Al₃V₃N₈ (#146), C dopant on a N site (C_N) (next to 3 Al), 6.25% C / PBEsol / a-axis length 9.851 angstrom / unit cell dimension c 5.702 angstrom / ⟨d⟩ from the doped site to its 3 NNs 1.830 angstrom / atomic volume change ΔΩ/Ω0 0.029 %
anti-K2NiF4-type Ca₄As₂O, (100) face, 4.5 Å film / r²SCAN+rVV10 / electron affinity χ 2.08 eV